{"formula": "cubic Hf3N4", "sg": "I-43d", "xc": "r2SCAN", "formation energy [eV/atom]": -1.79}
{"formula": "Sc6AsSe5", "sg": "C2/m", "xc": "r2SCAN", "atomic volume [A^3/atom]": 20.5}
{"formula": "TbH2Br", "sg": "R-3m", "xc": "HSE06", "remark": "4f levels left out", "calculated minimum direct band gap [eV]": 2.69, "calculated E_g^SOC [eV]": 2.38}
{"formula": "Sc₅Zr₄N₁₀", "sg": "C2/m", "xc": "r2SCAN", "shear modulus of elasticity [GPa]": 151, "elastic modulus (E) [GPa]": 367}
{"formula": "LiGe₃SbTe₅", "sg": "R3m", "xc": "HSE06", "magnetic moment [μ_B/atom]": 0.00}
{"formula": "SmCu2Sn2", "sg": "P4/nmm", "xc": "r2SCAN", "formation energy [eV/atom]": -0.43}
{"formula": "In₁₈Mo₂TeO₃₆", "sg": "P3̄", "xc": "HSE06", "atomic volume [A^3/atom]": 12.2}
{"formula": "Ta4Ni9Cu3", "sg": "Pmm2", "xc": "PBEsol", "magnetic moment [μ_B/atom]": 0.00}